Computed values

Task: estimate the DFT-PBE result for Al2 B1 Ga1 In4 Sb8 (Cm).
Answer: In2GaAlSb4–In2BAlSb4 mixing energy (Pm endmembers as reference) 3.186 meV per atom